{"compound": "Ga3Co2Mn", "space_group": "P4/mmm", "system": "under an applied pressure of 8 GPa", "method": "rSCAN", "density of states within about 0.2 eV of the Fermi level [states/eV per atom]": 0.341, "spin polarisation near the Fermi level [%]": -3.07, "largest spin moment on one atom [μB]": 2.646}
{"compound": "Mo4NbN4", "space_group": "I4/m", "method": "SOGGA11", "density of states within about 0.2 eV of the Fermi level [states/eV per atom]": 0.383}
{"compound": "InPbSb", "space_group": "P63mc", "method": "TM", "density of states within about 0.2 eV of the Fermi level [states/eV per atom]": 0.402}
{"compound": "Rh5Fe", "space_group": "P4/mmm", "system": "at 15 GPa", "method": "r2SCAN meta-GGA", "remark": "not the ground state", "density of states within about 0.2 eV of the Fermi level [states/eV per atom]": 1.111, "spin polarisation near the Fermi level [%]": 0.44, "largest spin moment on one atom [μB]": 2.880}
{"compound": "AuFeHfSi2", "space_group": "I-4m2", "method": "DFT (PBEsol)", "density of states within about 0.2 eV of the Fermi level [states/eV per atom]": 0.601, "shear modulus (Hill average) [GPa]": 72.20, "Young's modulus (Hill average) [GPa]": 191.8, "elastic constant C11 [GPa]": 257.5, "elastic constant C12 [GPa]": 152.9, "elastic constant C13 [GPa]": 136.5}
{"compound": "GePbC", "space_group": "I-4m2", "method": "HSE06 hybrid DFT", "density of states within about 0.2 eV of the Fermi level [states/eV per atom]": 0.317}
{"compound": "AgCuLi6Fe2", "space_group": "Cm", "system": "constrained to the Fe2Pd6CuAg lattice", "method": "v2-sregTM", "density of states within about 0.2 eV of the Fermi level [states/eV per atom]": 0.470, "spin polarisation near the Fermi level [%]": -31.06, "largest spin moment on one atom [μB]": 2.621}
{"compound": "TiPd2Co", "space_group": "P4/mmm", "system": "on the lattice of HfPd2Co", "method": "SCAN+rVV10", "remark": "doubtful", "density of states within about 0.2 eV of the Fermi level [states/eV per atom]": 0.470, "mean Fermi velocity [10⁵ m/s]": 2.548, "spin polarisation near the Fermi level [%]": -85.67, "largest spin moment on one atom [μB]": 1.656}
{"compound": "Zr2MgN", "space_group": "C2/m", "method": "r2SCAN meta-GGA", "density of states within about 0.2 eV of the Fermi level [states/eV per atom]": 0.617, "mean Fermi velocity [10⁵ m/s]": 3.189}
{"compound": "In3Ni2", "space_group": "P-3m1", "system": "+1.5% strain applied along the [11-20] axis", "method": "WC", "density of states within about 0.2 eV of the Fermi level [states/eV per atom]": 0.346}
{"compound": "Pt2TiSSe5", "space_group": "P3m1", "system": "(0001)-plane biaxial strain: +2%", "method": "v2-sregTM", "density of states within about 0.2 eV of the Fermi level [states/eV per atom]": 0.212}
{"compound": "Ni2Pt3Co2", "space_group": "I4mm", "system": "+2.4% [110] uniaxial strain, lateral dimensions fixed", "method": "DFT (PBEsol)", "density of states within about 0.2 eV of the Fermi level [states/eV per atom]": 1.181, "spin polarisation near the Fermi level [%]": -61.50, "largest spin moment on one atom [μB]": 1.964, "energy relative to the unstrained cell [meV/atom]": 8.054, "uniaxial stress, positive in tension [GPa]": 8.291}
{"compound": "Al3CuRu", "space_group": "I4mm", "method": "DFT (PBEsol)", "density of states within about 0.2 eV of the Fermi level [states/eV per atom]": 0.263}
{"compound": "AlGa2P2As", "space_group": "I4/mmm", "system": "constrained to the In2AlP2As lattice", "method": "DFT (PBEsol)", "density of states within about 0.2 eV of the Fermi level [states/eV per atom]": 0.569}
{"compound": "Co7Fe", "space_group": "Fm-3m", "method": "PBEsol+SOC", "density of states within about 0.2 eV of the Fermi level [states/eV per atom]": 1.043, "largest spin moment on one atom [μB]": 2.537, "largest orbital moment on one atom, in size [μB]": 0.077}
{"compound": "MnAg2", "space_group": "C2/m", "method": "BLYP", "density of states within about 0.2 eV of the Fermi level [states/eV per atom]": 0.599, "largest spin moment on one atom [μB]": 3.879}